Computed values

1. HgPtCl6 [C2/m], +3% uniaxial strain along [001]: r2SCAN+D3(BJ) (remark: without LO-TO splitting) highest optical phonon frequency at Γ 335 1/cm
2. Ag6AsPS8 [Pm], uniaxially strained by -0.8% along [100]: hybrid DFT (HSE06) calculated VBM–CBM gap 1.8 eV
3. bismuth selenide bromide (BiSeBr) [P2_1/m], using the BiTeBr cell parameters: DFT (LDA) lowest zone-center optical phonon frequency (negative if imaginary) 29.61 1/cm
4. Al2PSbO8 [Cmmm]: DFT (LDA) isotropic aggregate V_S 5.470 km/s, θ_D^el 871.9 K
5. Mg2VO3 [Immm]: MGGAC net magnetization 0.0 Bohr magnetons per atom
6. KLi2Bi [Pmmn]: rVV10 average volume per atom 29 Å3/atom
7. Li2LaBiTe4 [P2/m]: TPSSh calculated VBM–CBM gap 1.6 eV
8. rubidium azide (RbN3) [P4/mmm]: DFT (LDA) average volume per atom 18 Å3/atom
9. CsRbKIrBr6 [F-43m]: PBE0-1/3 calculated VBM–CBM gap 4.6 eV
10. Li-Ta-Ir-In compound LiTaIrIn [F-43m]: DFT-PBEsol (remark: without LO-TO splitting) highest optical phonon frequency at Γ 410 1/cm
11. cesium sodium rhodium chloride CsNa2RhCl6 [R-3], at 4 GPa: DFT (r2SCAN) unit-cell edge length a 6.313 angstrom, unit-cell parameter c 21.76 angstrom, volumetric mass density 3.281 g/cm^3, mean NN distance 2.489 angstrom, distance from rhodium to the closest atom in its first coordination shell 2.341 angstrom, maximum first-shell bond length around rhodium 2.341 angstrom
12. Mn-Pt compound MnPt5 [Cmmm]: SOGGA average volume per atom 15 Å3/atom
13. KNaC2N2 [Pmc21]: HISS calculated VBM–CBM gap 7.9 eV
14. K3Sc3Se2STe3 [Cm]: r2SCAN+D3(BJ)-ATM average high-frequency dielectric constant 6.603, long-wavelength refractive index n_∞ averaged over polarisation directions 2.570
15. cesium vanadium selenide CsVSe2 [C2/c]: PET-OMat-S (machine-learned potential) Voigt–Reuss–Hill shear modulus 6.40 GPa, Young's modulus (Voigt–Reuss–Hill average) 16.77 GPa, Poisson's ratio from the Hill-averaged bulk and shear moduli 0.311, longitudinal sound velocity v_l (polycrystalline) 2.400 km/s, isotropic aggregate V_S 1.257 km/s, θ_D^el 127.9 K
16. potassium lanthanum hafnium oxide KLaHf2O6 [C2/m]: hybrid DFT (HSE06) calculated VBM–CBM gap 5.2 eV